{"compound": "Nb₃B₃C", "space_group": "No. 63", "method": "r2SCAN", "reflectance at 58.4 nm by TDDFT [%]": 34.2, "reflectance at 30.4 nm by TDDFT [%]": 3.17, "depth of absorption at 58.4 nm by TDDFT [nm]": 7.2, "depth of absorption at 30.4 nm by TDDFT [nm]": 7.2}
{"compound": "ScMo7", "space_group": "Im-3m", "method": "LDA", "reflectance at 58.4 nm by TDDFT [%]": 27.8, "reflectance at 30.4 nm by TDDFT [%]": 6.16, "depth of absorption at 58.4 nm by TDDFT [nm]": 6.6, "depth of absorption at 30.4 nm by TDDFT [nm]": 4.9}
{"compound": "TcAl3B8", "space_group": "Fmmm", "method": "r2SCAN", "reflectance at 58.4 nm by TDDFT [%]": 44.9, "reflectance at 30.4 nm by TDDFT [%]": 0.67, "depth of absorption at 58.4 nm by TDDFT [nm]": 8.9, "depth of absorption at 30.4 nm by TDDFT [nm]": 60.5}
{"compound": "BeIrRhB₂", "space_group": "No. 129", "method": "LDA", "reflectance at 58.4 nm by TDDFT [%]": 30.2, "reflectance at 30.4 nm by TDDFT [%]": 1.74, "depth of absorption at 58.4 nm by TDDFT [nm]": 5.7, "depth of absorption at 30.4 nm by TDDFT [nm]": 18.2}
{"compound": "TcIr2", "space_group": "Cmcm", "method": "LDA", "reflectance at 58.4 nm by TDDFT [%]": 36.2, "reflectance at 30.4 nm by TDDFT [%]": 1.48, "depth of absorption at 58.4 nm by TDDFT [nm]": 3.6, "depth of absorption at 30.4 nm by TDDFT [nm]": 12.1}
{"compound": "Ru2Ir7C", "space_group": "P-6m2", "method": "LDA", "reflectance at 58.4 nm by TDDFT [%]": 30.8, "reflectance at 30.4 nm by TDDFT [%]": 2.34, "depth of absorption at 58.4 nm by TDDFT [nm]": 3.7, "depth of absorption at 30.4 nm by TDDFT [nm]": 14.1}